DFT results

Crystal	Case	Theory	Remark	Result
α-cristobalite SiO2(101) with a single-silanol density of 4.9 nm⁻²	band of the bend of OH bonded to Si (mixed with the motion of the slab's own bonds; the higher in wavenumber of 2 such; one mode per cell) at the reacting site before the step O-H* + SiH3(NiPr2) → O-SiH3* + HNiPr2, cell covering 1.6 square nanometres	PBEsol	such values missed their lab check in r2SCAN+rVV10	harmonic wavenumber 990 cm-1
silicon	Bi substitutional paired with an interstitial N atom (Bi_Si–N_i), charge 0, Cs symmetry, local vibrational mode: the 3rd highest of 3, mostly of atoms other than the defect's N	RPBE at r²SCAN's lattice	-	harmonic wavenumber (64-site cell, one k-point) 572 cm-1
β-silicon nitride	Si-site Al paired with Si-site C (Al_Si–C_Si), charge -1, Cs symmetry, local vibrational mode: the highest of 2, in a phonon gap	HSE06 at r²SCAN's lattice	its lab check passed, but had no case like this	harmonic wavenumber 831 cm-1